Calculated properties

r2SCAN run on ordered Mg0.875Zn0.125 in I4/mmm finished: CIE L* = 96, CIELAB a* = 0.00, b* coordinate in CIELAB colour space = 0.00, CIELAB chroma C* = 0.00